First-principles data

Formula, Space group, Case, Method, Surface energy γ [J/m2]
(11-20)-oriented Al3As2Sb surface, "P3m1, #156", t_film = 10.3 Å, CHGNet 0.3.0 (machine-learned potential), 0.4